Simulation summary

Task: estimate the HSE06 result for Ga3AlN4 in I-42m (-1.2% biaxial strain in the (001) plane).
Answer: computed VBM–CBM gap 3.7 eV
Experiment gives Al0.25Ga0.75N (alloy, amorphous) an optical gap of 4.1 eV (film, from transmission cutoff near 300 nm, UV-visible transmission).

Task: estimate the r2SCAN result for Ag3 Na1 Se4 Sn1 in P-43m, no. 215 (remark: doubtful).
Answer: orientationally averaged effective hole mass (harmonic average) 0.493 m_e

Q: What does PBEsol give for Al4 As4 Ga3 P3 in R3m, no. 160?
A: The elastic modulus C13 is 39.10 GPa, the elastic modulus C33 is 153.4 GPa, the elastic modulus C44 is 38.49 GPa, the VRH Poisson's ratio is 0.260, the Vickers hardness (empirical model) is 6.648 GPa and the longitudinal wave velocity of the polycrystalline aggregate is 5.916 km s⁻¹.

Q: What does LDA give for HfZrTiTeS5 in P1?
A: The heat of formation is -1.6 eV/atom.